Computed values

formula; space group; case; functional; γ_surf [J/m2]
TmCuPb; P63mc; (10-11) surface; DFT-r2SCAN; 1.30
LiTi3Rh4(10-11) slab; R-3m, rhombohedral; -; DFT-r2SCAN; 2.01
MoRu3; P-6m2; (0001) surface; DFT (LDA); 2.85
W3Al2GeSi3(11-1) slab; C2, monoclinic; -; DFT-r2SCAN; 2.29